First-principles data

We ran r2SCAN on Zn8PtCa3 (R-3m) and found that its bulk modulus B is 73 GPa.
We ran r2SCAN on Na2Ca3Al2F14 (I213) and found that its bulk modulus B is 62 GPa.